Computed values

Formula & Case & Functional & Remark & Result \\
\hline
indium at the Σ3 (111)[1-10] symmetric tilt grain boundary in fcc copper & solute concentration at the boundary of 1 atom/0.66 nm² & DFT (PBEsol) & the same calculation in r2SCAN missed its lab check & segregation energy at the preferred site with respect to the substitutional position in bulk Cu (negative = exothermic) 0.00 eV \\
Ta at the coincidence interface of Cu(111) with N-terminated TiN(111) & substituting on the most open Cu site, one solute atom per 0.66 nm², matched at 4:3 surface cells, rotated by 30°, TiN strained by -2.4% and -2.4% & DFT (r2SCAN) & not checked against measurements; an idealized interface, with no sites tried inside the TiN; the two sides sheared, so it depends on the coverage & segregation energy ΔE_seg from a bulk Cu substitutional site (negative if bound) -0.01 eV \\
Bi at the Cu(111)/TaN(0001) coincidence interface with N-terminated WC-type TaN & substituting on the most compressed Cu site, one solute atom per 0.66 nm², matched at 4:3 surface cells, rotated by 30°, TaN strained by -0.6% and -0.6% & DFT (r2SCAN) & not checked against measurements; an idealized interface, with no sites tried inside the TaN & segregation energy ΔE_seg from a bulk Cu substitutional site (negative if bound) 0.67 eV \\
Al at the Cu(111)/β-Si3N4(0001) coincidence interface & substituting on the most compressed Cu site, one solute atom per 0.50 nm², matched at 9:1 surface cells, rotated by 0°, Si3N4 strained by -0.3% and -0.3% & DFT (r2SCAN) & not checked against measurements; an idealized interface, with no sites tried inside the Si3N4 & segregation energy ΔE_seg from a bulk Cu substitutional site (negative if bound) 0.05 eV \\